amorphous InGaZnO4, O atom (bonded to 1 In and 2 Ga; 3.99 Å from the defect) at interstitial H (charge -1; as a hydroxyl; nearest metals Ga at 2.6 Å, Ga at 2.7 Å, In at 2.9 Å, Ga at 3.0 Å and Ga at 3.4 Å) by LAK on r2SCAN geometries (remark: such values missed their lab check; a learned potential made the glass; metals trap two of the electrons, and in HSE06 such forms are almost never as stable as charge +1; includes a lasting rearrangement of the glass) -> oxygen-17 quadrupolar coupling C_Q 4.76 MHz
amorphous In-Ga-O with In:Ga = 1:2, O atom (bonded to 1 In and 2 Ga; 3.53 Å from the defect) at an O vacancy (charge +2; the missing O was bonded to 1 In and 2 Ga; nearest metals Ga at 2.0 Å, Ga at 2.3 Å, In at 2.5 Å, Ga at 2.9 Å and Ga at 3.1 Å) by HSE06 on r2SCAN geometries (remark: such values missed their lab check; a learned potential made the glass) -> oxygen-17 quadrupolar coupling C_Q 4.64 MHz
amorphous Ga-Zn-O with Ga:Zn = 1:1, O atom (bonded to 2 Ga and 1 Zn; 3.19 Å from the defect) at an O vacancy with one H 2.2 Å away (charge -1; as H on metal; the missing O was bonded to 1 Ga and 3 Zn; the metals nearest to the vacant site are Zn at 1.5 Å, Zn at 1.9 Å, Zn at 2.1 Å, Ga at 2.3 Å and Ga at 3.4 Å) by HSE06 on r2SCAN geometries (remark: such values missed their lab check; a learned potential made the glass; the structure isn't a minimum in HSE06; metals trap two of the electrons) -> oxygen-17 quadrupolar coupling C_Q 5.49 MHz
amorphous In-Ga-Zn-O (In:Ga:Zn = 4:1:1), O atom (bonded to 4 In at 2.08 to 2.21 Å), undefected host, quenched structure no. 7 by HSE06 on r2SCAN geometries (remark: such values missed their lab check; a learned potential made the glass) -> oxygen-17 quadrupolar coupling C_Q -2.10 MHz
amorphous In2O3, O atom (bonded to 4 In at 2.09 to 2.39 Å), defect-free, quenched sample 5 by HSE06 on r2SCAN geometries (remark: such values missed their lab check; a learned potential made the glass) -> oxygen-17 quadrupolar coupling C_Q 3.94 MHz
amorphous In-Ga-Zn-O (In:Ga:Zn = 1:2:1), O atom (bonded to 1 In, 1 Ga and 1 Zn; to 1 In and 2 Ga without the defect; 3.70 Å from the defect) at interstitial H (charge -1; as a hydroxyl; nearest metals Zn at 2.3 Å, Ga at 2.6 Å, In at 2.7 Å, In at 2.7 Å and In at 2.8 Å) by LAK on r2SCAN geometries (remark: such values missed their lab check; a learned potential made the glass; metals trap two of the electrons, and in HSE06 such forms are almost never as stable as charge +1; includes a lasting rearrangement of the glass) -> oxygen-17 quadrupolar coupling C_Q 5.12 MHz
amorphous In-Ga-Zn-O (In:Ga:Zn = 1:4:1), O atom (bonded to 1 In and 2 Ga; 2.82 Å from the defect) at an O vacancy (charge +2; the missing O was bonded to 2 Ga and 1 Zn; nearest metals Ga at 2.0 Å, Ga at 2.3 Å, Ga at 2.6 Å, Zn at 2.7 Å and In at 3.4 Å) by DFT-r2SCAN (remark: such values missed their lab check; a learned potential made the glass; includes a lasting rearrangement of the glass) -> oxygen-17 quadrupolar coupling C_Q 6.09 MHz, EFG tensor asymmetry 0.47
amorphous In-Zn oxide (In:Zn = 1:5), O atom (of a hydroxyl; neighbours Zn at 2.07 Å (which has 4 O), In at 2.15 Å (5 O), In at 2.35 Å (6 O); H at 0.995 Å; 0.99 Å from the defect) at an O vacancy holding two H (charge +2; as one H on metal and a hydroxyl; the missing O was bonded to 2 In and 2 Zn; nearest metals Zn at 1.8 Å, In at 2.4 Å, In at 2.4 Å, Zn at 2.8 Å and Zn at 3.6 Å) by LAK on r2SCAN geometries (remark: such values missed their lab check; a learned potential made the glass) -> oxygen-17 quadrupolar coupling C_Q -4.88 MHz, EFG tensor asymmetry 0.61
amorphous In-Ga-Zn oxide (In:Ga:Zn = 10:1:1), O atom (bonded to 3 In and 1 Zn; 2.77 Å from the defect) at interstitial H (charge -1; as H on metal; nearest metals In at 1.8 Å, Zn at 2.2 Å, In at 2.8 Å, In at 3.2 Å and In at 3.2 Å) by HSE06 on r2SCAN geometries (remark: such values missed their lab check; a learned potential made the glass; usually not the lowest form at this charge; includes a lasting rearrangement of the glass) -> oxygen-17 quadrupolar coupling C_Q 2.56 MHz
amorphous In-Ga-Zn-O (In:Ga:Zn = 2:3:1), O atom (bonded to 2 In, 1 Ga and 1 Zn; 2.60 Å from the defect) at an O vacancy with one H 5.5 Å away (charge +1; as H on metal; the missing O was bonded to 1 In and 2 Ga; the metals nearest to the vacant site are Ga at 1.8 Å, Ga at 2.1 Å, In at 2.3 Å, Ga at 2.8 Å and Ga at 3.3 Å) by HSE06 on r2SCAN geometries (remark: such values missed their lab check; a learned potential made the glass) -> oxygen-17 quadrupolar coupling C_Q 2.74 MHz
amorphous In-Ga-Zn-O (In:Ga:Zn = 2:1:1), O atom (bonded to 4 In; 3.34 Å from the defect) at an O vacancy holding one H (charge -1; as H on metal; the missing O was bonded to 1 In, 2 Ga and 1 Zn; nearest metals Ga at 1.6 Å, Ga at 1.6 Å, Zn at 2.1 Å, In at 2.1 Å and In at 3.7 Å) by HSE06 on r2SCAN geometries (remark: such values missed their lab check; a learned potential made the glass; it may ionize in a larger cell; metals trap two of the electrons, and in HSE06 such forms are almost never as stable as charge +1) -> oxygen-17 quadrupolar coupling C_Q -2.65 MHz
amorphous In-Ga-Zn-O (In:Ga:Zn = 5:1:6), O atom (bonded to 1 In and 3 Zn; 2.25 Å from the defect) at an O vacancy holding one H (charge -1; as H on metal; the missing O was bonded to 4 In; nearest metals In at 1.5 Å, In at 2.1 Å, In at 2.2 Å, In at 2.5 Å and Zn at 3.7 Å) by HSE06 on r2SCAN geometries (remark: such values missed their lab check; a learned potential made the glass; it may ionize in a larger cell; metals trap two of the electrons, and in HSE06 such forms are almost never as stable as charge +1) -> oxygen-17 quadrupolar coupling C_Q -2.24 MHz
amorphous In-Ga oxide (In:Ga = 1:1), O atom (bonded to 2 In and 1 Ga; 2.78 Å from the defect) at an O vacancy holding two H (charge +2; as one H on metal and a hydroxyl; the missing O was bonded to 2 In and 1 Ga; nearest metals Ga at 1.8 Å, In at 2.3 Å, In at 2.9 Å, In at 3.7 Å and Ga at 3.7 Å) by LAK on r2SCAN geometries (remark: such values missed their lab check; a learned potential made the glass) -> oxygen-17 quadrupolar coupling C_Q 5.60 MHz
amorphous In-Ga oxide (In:Ga = 1:5), O atom (bonded to 1 In and 3 Ga at 1.89 to 2.26 Å), defect-free, quenched sample 6 by HSE06 on r2SCAN geometries (remark: such values missed their lab check; a learned potential made the glass) -> oxygen-17 quadrupolar coupling C_Q 3.46 MHz
amorphous Ga-Zn-O with Ga:Zn = 2:1, O atom (bonded to 2 Ga and 1 Zn; 3.87 Å from the defect) at interstitial H (charge -1; as a hydroxyl; nearest metals Ga at 2.5 Å, Ga at 2.7 Å, Ga at 3.1 Å, Ga at 3.3 Å and Ga at 3.3 Å) by HSE06 on r2SCAN geometries (remark: such values missed their lab check; a learned potential made the glass; metals trap two of the electrons; includes a lasting rearrangement of the glass) -> oxygen-17 quadrupolar coupling C_Q 6.41 MHz
amorphous In-Ga-Zn-O (In:Ga:Zn = 3:1:1), O atom (bonded to 4 In; 3.56 Å from the defect) at an O vacancy (charge 0; the missing O was bonded to 1 In and 2 Ga; nearest metals In at 1.5 Å, Ga at 1.6 Å, Ga at 2.4 Å, Zn at 2.7 Å and In at 3.4 Å) by LAK on r2SCAN geometries (remark: such values missed their lab check; a learned potential made the glass) -> oxygen-17 quadrupolar coupling C_Q 1.29 MHz